Computed values

HSE06 hybrid DFT run on CrV2WN4 (P-6m2), neutral v_N defect (next to 3 Cr and 3 V), calculated in a cell of 32 atoms finished: electronic DOS in a window of about ±0.4 eV centered on the Fermi energy = 0.262 states/eV per atom
v2-sregTM run on Ti3FeIr2 (P4/mmm), Mg_Ti defect (13-fold site), Mg doping level: 8.33% finished: electronic DOS in a window of about ±0.4 eV centered on the Fermi energy = 0.696 states/eV per atom
HSE06 hybrid DFT run on RhPd3 (Pm-3m) finished: electronic DOS in a window of about ±0.4 eV centered on the Fermi energy = 1.053 states/eV per atom
MS0 run on YZr4Ru5 (P4/mmm), Hf_Y defect, 1 out of 4 finished: electronic DOS in a window of about ±0.4 eV centered on the Fermi energy = 0.259 states/eV per atom
DFT (PBEsol) run on Eu3Pt2 (R-3), Sr substituting for Eu (10-fold site), 1 in 18 finished: electronic DOS in a window of about ±0.4 eV centered on the Fermi energy = 4.235 states/eV per atom, spin polarization near E_F = 91.02 %, total spin moment m_s of the cell = 118.4 μ_B, largest on-site spin moment = 6.690 μ_B
DFT (PBEsol) run on Sr2Pd4Zn3Al (P-4m2) finished: electronic DOS in a window of about ±0.4 eV centered on the Fermi energy = 0.362 states/eV per atom
DFT-LDA run on Y4Ir4Ga (C2/m), neutral Ir vacancy (10-fold site), 27-atom cell finished: electronic DOS in a window of about ±0.4 eV centered on the Fermi energy = 0.601 states/eV per atom
r2SCAN meta-GGA run on Ti2In (Cmcm), Ga_In defect, 1 out of 12 finished: electronic DOS in a window of about ±0.4 eV centered on the Fermi energy = 0.974 states/eV per atom
OFR2 run on MoRu6Co3 (P3m1) finished: electronic DOS in a window of about ±0.4 eV centered on the Fermi energy = 1.004 states/eV per atom, spin polarization near E_F = -11.43 %, largest on-site spin moment = 1.499 μ_B
r2SCAN meta-GGA run on Pt7Ag4 (C2/m) finished: electronic DOS in a window of about ±0.4 eV centered on the Fermi energy = 0.707 states/eV per atom
r2SCAN+rVV10 run on Zr6VSb2 (P31m) finished: electronic DOS in a window of about ±0.4 eV centered on the Fermi energy = 0.803 states/eV per atom
r2SCAN meta-GGA run on Ta2NbN3 (P63/mmc), neutral V_N defect (next to 6 Ta), calculated in a cell of 48 atoms finished: electronic DOS in a window of about ±0.4 eV centered on the Fermi energy = 0.293 states/eV per atom
r2SCAN meta-GGA run on ordered Zr0.6Ti0.4N (C2/m), W_Zr defect (site 1 of 2), 1 out of 15 finished: electronic DOS in a window of about ±0.4 eV centered on the Fermi energy = 0.377 states/eV per atom
DFT (PBEsol) run on TiNb5Ta2C6 (Amm2) finished: electronic DOS in a window of about ±0.4 eV centered on the Fermi energy = 0.446 states/eV per atom, formation energy referenced to the Cmcm phases of Ti3TaC3 and Nb3TaC3 = -6.771 meV/atom
optPBE-vdW run on C15 TaV2 (Fd-3m) finished: electronic DOS in a window of about ±0.4 eV centered on the Fermi energy = 1.391 states/eV per atom
TPSS run on V3S4 (trivanadium tetrasulfide) (C2/m) finished: electronic DOS in a window of about ±0.4 eV centered on the Fermi energy = 0.457 states/eV per atom, spin polarization near E_F = 18.97 %, largest on-site spin moment = 1.732 μ_B